First-principles data

Crystal	Symmetry	Case	Functional	Remark	ΔE_sub [eV]
TiMoAg2Al4	P4/mmm	Ta substituting for Mo, 1 in 4	PBE	doubtful: it includes the strain energy of another functional's geometry	0.34
TaHf3Se7Te	P3m1	point defect Re_Ta, 1 out of 4	rVV10	-	1.21
SnSb2Te4	-	Ga substituting for Sn in a sheet, 1 in 4	PET-OMat-S (machine-learned potential)	-	0.13
B2 AlIr	Pm-3m	point defect Cd_Al, 1 out of 16	PBE	doubtful: it includes the strain energy of another functional's geometry	2.29